compound  symmetry  case  method  remark  electron affinity [eV]  experiment
LiCN  Pnma  (110)-oriented surface, 10.1 Å thick film  r²SCAN  -  1.83  -
MgI₂  R-3m  freestanding sheet, 1-layer-thick film  HSE06+D3  -  2.46  -
Ba₂CoN₂  -  (001)-oriented film, about 13 Å thick, orientation given in the ordered crystal's axes, with oxygen in place of the outermost nitrogen  HSE  doubtful  0.77  -
HgZn₂S₂Se  P3m1  (11-20)-oriented surface, 4.0 Å thick film  LDA  -  3.83  -
PbTe₂  Pnnm  (001)-oriented surface, 11.8 Å thick film  SCAN  -  4.28  -
NaAlSe₂  C2/m  (001)-oriented surface, 11.3 Å thick film  HSE  -  3.21  -
α-Fe₂O₃  -  (11-20)-oriented surface, 4.7 Å thick film  HSE  -  5.48  Fe2O3 (α, R-3c): electron affinity 4.5 eV
CsCdTlCl₆  P312  (11-20)-oriented surface, 6.8 Å thick film  GGA-PBEsol  -  5.22  -
InGa₂As₂Sb  Cm  (010)-oriented surface, 10.5 Å thick film  r²SCAN  -  3.97  -
MgZnO₂  I4₁/amd  (001)-oriented surface, 4.3 Å thick film  GGA-PBEsol  -  3.37  -
ScSeCl  Pmmn  freestanding sheet, 1-layer-thick film  EV93  -  4.11  -
KAuTe₂  P4/mbm  (100)-oriented surface, 16.1 Å thick film  HSE  -  4.12  -
Sc₂InN₃  Cmcm  (001)-oriented surface, 6.8 Å thick film  HSE  -  2.11  -
Hf₃Ti₂S₁₀  -  freestanding sheet  GGA-PBEsol  -  5.64  -
Sc₂As₂STe₅  -  freestanding sheet  HSE  doubtful  4.37  -
MgCdZnSe₃  Imm2  (010)-oriented surface, 8.3 Å thick film  SCAN+rVV10  -  3.89  -
Rb2RhF6  P-3m1  (11-20) surface, 5.9 Å film  GGA-PBEsol  -  5.48  -
monoclinic HfO2  P21/c  (100) surface, 10.0 Å film  LDA  -  3.99  HfO2 (phase not stated): electron affinity 2.7 eV
Sn₂InSbTe₅  P2₁  freestanding sheet, 2-layer  r2SCAN+rVV10  -  3.63  -
RbScTe2  P63/mmc  (11-20) surface, 10.6 Å film  r²SCAN  -  3.01  -
Al₂NP  R3m  (11-20)-oriented surface, 3.5 Å thick film  r²SCAN  -  2.97  -
Ba₄SbBr₅  C2/m  (010)-oriented surface, 4.9 Å thick film  r²SCAN  -  2.30  -
Cu₂CdGeS₃Te  Cm  (010)-oriented surface, 7.9 Å thick film  GGA-PBEsol  -  3.95  -
ZrTeHI  R3m  freestanding sheet, 1-layer-thick film  r²SCAN  doubtful  2.74  -
GaAl4P2Sb3  Cm  (010) surface, 4.2 Å film  rev-vdW-DF2  -  3.83  -
ScBiSb₂Se₆  Cm  freestanding sheet, 2-layer  r2SCAN+D3(BJ)  doubtful  4.35  -
As₄S₃Te₃  -  freestanding sheet  PBEsol+D3(BJ)  doubtful  5.04  -
K₂Na₂HgAs₂  R-3m  (0001)-oriented surface, 9.4 Å thick film  HSE03  -  1.21  -
BaZrP₂  R-3m  (11-20)-oriented surface, 7.8 Å thick film  HSE  -  2.79  -
Zn5S3Se2  Imm2  (010) surface, 9.7 Å film  sX-LDA  -  3.64  -
Mg2C  Fm-3m  (111) surface, 18.8 Å film  r²SCAN  -  1.88  -
ZnWO4  P21/c  (010) surface, 7.0 Å film  HISS  -  4.80  -